Simulation summary

Task: estimate the DFT-r2SCAN result for In2Sb2B3N7 (space group Imm2).
Answer: density 6.264 g/cm³, mean distance to the nearest neighbour 1.849 Å, lattice constant a 2.958 Å, lattice constant b 2.965 Å, lattice constant c 36.49 Å and mean distance from the Sb site to its 4 nearest neighbours 2.301 Å

Task: estimate the DFT-r2SCAN result for HfSn3O8 (space group P2) (at 3 GPa).
Answer: mean electron mass 0.31 m_e

Task: estimate the PET-OMat-S (machine-learned potential) result for Rh4CuAl5 (space group P4/mmm).
Answer: energy of formation -0.91 eV/atom

Task: estimate the DFT-HSE06 result for silver copper aluminum sulfide (AgCuAl2S4) (space group I-42m) (at 15 GPa).
Answer: lattice constant a 5.064 Å, lattice constant c 10.78 Å, density 4.250 g/cm³, mean distance to the nearest neighbour 2.217 Å, shortest distance from Cu to its first shell of neighbours 2.207 Å and longest distance from Cu to its first shell of neighbours 2.207 Å